DFT results

According to HSE06, interstitial oxygen near the SiO2/Si(110) heterointerface (5.7 Å into the amorphous SiO2 from interface 2, bonded to 1 H + 1 O at charge 0, bonded to 1 H + 1 Si at charge -2, Fermi level at the VBM of Si, against O2 molecules) (remark: one site in one model; the defect moves or rebonds away from this site; not checked against measurements) has a defect formation energy E_f for q = 0 of 1.33 eV and a defect formation energy E_f for q = -1 of 2.48 eV.